MgTl2Cl4 [C2/m]
functional: r²SCAN+SOC
average electron effective mass: 0.83 m0

AlGaAs2O8 [I-4m2]
functional: PBEsol+D3
average electron effective mass: 0.24 m0

Cs2H2FI3 [Fmm2]
functional: DFT (PBEsol)
average electron effective mass: 0.36 m0

In4AlP5 [Imm2]
functional: r2SCAN meta-GGA
average electron effective mass: 0.11 m0

PbHg2MgS4 [I-4]
functional: DFT (PBEsol)
average electron effective mass: 1.23 m0

Mg4AlGa3As4O4 [P1]
functional: DFT (PBEsol)
average electron effective mass: 0.16 m0

Bi2S2Se [Immm]
functional: DFT (PBEsol)
remark: doubtful
average electron effective mass: 0.16 m0

CsLiSeO4 [F-43m]
functional: r²SCAN+D4
average electron effective mass: 0.63 m0

Na2SrOsO6 [Fm-3m]
functional: r2SCAN meta-GGA
average electron effective mass: 0.81 m0

Sr2PtO4 [Cmmm]
functional: r²SCAN+D3(BJ)-ATM
average electron effective mass: 1.61 m0

LuBiV2O8 [I-4]
functional: HSE06 hybrid DFT
average electron effective mass: 2.05 m0

N2IBrCl2 [P-1]
functional: rVV10
average electron effective mass: 1.20 m0

Mg3Cd3S5Se [P3m1]
functional: DFT (PBEsol)
average electron effective mass: 0.19 m0

AlSbSiSe [P3m1]
functional: SCAN+rVV10
average electron effective mass: 0.41 m0

KH2I [Pmmn]
functional: rVV10
remark: doubtful
average electron effective mass: 0.44 m0

RbAgF2 [R-3m]
functional: r2SCAN meta-GGA
average electron effective mass: 1.00 m0

ZnVO3 [Cmcm]
functional: DFT (PBEsol)
average electron effective mass: 1.50 m0

Sc2Se3 [R-3m]
functional: r²SCAN+D3(BJ)
average electron effective mass: 0.63 m0

ScBN2 [R3m]
functional: DFT (PBEsol)
remark: doubtful
average electron effective mass: 1.48 m0

BaSr2O3 [Immm]
functional: r2SCAN meta-GGA
average electron effective mass: 0.62 m0

ZrPbO4 [I4_1/a]
functional: DFT (PBEsol)
average electron effective mass: 0.36 m0

Li2CdBr4 [P-42m]
functional: PBEsol+U+D3(BJ)-ATM
average electron effective mass: 0.31 m0

SrNiSO6 [P312]
functional: DFT-LDA
average electron effective mass: 2.85 m0

ZrGeO4 [Cmmm]
functional: r2SCAN meta-GGA
average electron effective mass: 0.40 m0